{"compound": "CaCu6Si2", "space_group": "P4/mmm", "method": "r2SCAN+SOC", "density of states within about 0.4 eV of the Fermi energy [states/eV per atom]": 0.276}
{"compound": "Ti3GaO", "space_group": "No. 63", "system": "Zr incorporated on the Ti sublattice (site 2 of 2), 1/18 substitution", "method": "HSE12", "density of states within about 0.4 eV of the Fermi energy [states/eV per atom]": 0.416}
{"compound": "YScN2", "space_group": "No. 141", "system": "(001) surface plane, 13.9-Å-thick slab", "method": "HSE06", "E_vac − E_CBM [eV]": 2.69}
{"compound": "LaRuSn3", "space_group": "No. 107", "method": "OFR2", "density of states within about 0.4 eV of the Fermi energy [states/eV per atom]": 0.454}
{"compound": "Cs2Br2Cl3F", "space_group": "P3m1", "method": "r²SCAN", "ΔEf [eV atom⁻¹]": -1.41}
{"compound": "Pt3Au2", "space_group": "No. 164", "system": "Ag incorporated on the Au sublattice, 1/14 substitution", "method": "r²SCAN", "substitution energy [eV]": -0.30}
{"compound": "ZrPdAg", "space_group": "No. 107", "system": "(100) surface plane, 8.7-Å-thick slab", "method": "r2SCAN+SOC", "density of states within about 0.2 eV of the Fermi energy [states/eV per atom]": 0.857}
{"compound": "Sc2NiAl4Ge2", "space_group": "No. 139", "method": "r²SCAN", "cell volume per atom [Å^3/atom]": 16.9}